Simulation summary

HISS gives an O vacancy occupied by two H atoms in amorphous InGaZnO4 with a cooling rate of 270 K ps⁻¹ (remark: a learned potential made the glass; not checked against measurements; a larger cell would probably lower r2SCAN's barrier at some sites) a standard deviation over sites of the lowest single-hop barrier (charge 0, from two H on metals to H2) of 0.27 eV.